DFT results

With rev-vdW-DF2, we obtain for Ru(tmm) adsorbed on Ru(0001) precovered with 11.8 O per nm² (1.02 nm² cell, tmm: trimethylenemethane) (remark: this method missed its lab check on clean surfaces) a formation energy (against Ru(s), CH4(g) and H2(g)) of 5.04 eV.
With r²SCAN with half a core hole, we obtain for an O atom (neighbours Ga at 1.85 Å (which has 4 O), In at 2.07 Å (5 O), Zn at 2.07 Å (5 O)) in amorphous InGaZnO4 of low density (5.24 g/cm³) (defect-free, quenched sample 2, 1 eV broadening, energy scale calibrated to ZnO's measured peak) (remark: not checked against measurements; a learned potential made the glass) a peak cross-section of the O K-edge absorption (the only peak) of 1.14 Mb.
With PBEsol (partly with r²SCAN force constants) + T-matrix and Boltzmann transport, we obtain for Re on Si's site in diamond cubic Si in Fd-3m (charge -1, no free-carrier scattering) (remark: the same calculation in r2SCAN missed its lab check on dopants that give free carriers; from a small supercell, whose images affect the defect strongly) a lattice thermal conductivity at 300 K (1e17 defects/cm³) of 130 W/(m K), a lattice thermal conductivity at 300 K (1e18 defects/cm³) of 122 W/(m K), a lattice thermal conductivity at 300 K (1e19 defects/cm³) of 95.8 W/(m K) and a lattice thermal conductivity at 300 K (1e20 defects/cm³) of 49.1 W/(m K).
Calculations on interstitial H next to interstitial H in alpha-quartz SiO2 in P3221 (net spin 1 μB at charge -1 and 0 μB at charge -2) with r²SCAN (remark: one charge is never the lowest (negative U); the pair isn't bound at some charges; such energies were too low in their lab check) yield a vertical photoionization energy (electron release from charge -2) of 3.90 eV and a vertical emission energy if radiative (hole capture at charge -2) of 2.70 eV.